formula & space group & functional & calculated band gap [eV] \\
\hline
CoZn2In & Pmmn & DFT-HSE06 & 0.0 \\